Simulation summary

MoOCl4* → MoCl4* + O* on Mo(110) precovered with 10.7 O/nm², supercell area of 1.12 nm² | harmonic transition-state theory on optB88-vdW//rev-vdW-DF2 (remark: the same calculation in rev-vdW-DF2 missed its lab check on clean surfaces' barriers; the layer has a lower arrangement that the search missed; the barrier may be far too high, as the path may not begin at the reactant's lowest pose; the layer rearranges into a higher form than its reference, and a lower one may exist; may be too fast, as any rise to the separated fragments isn't counted) | log10 of the reaction probability per collision from the gas (300 °C, if the layer doesn't block it): 0.0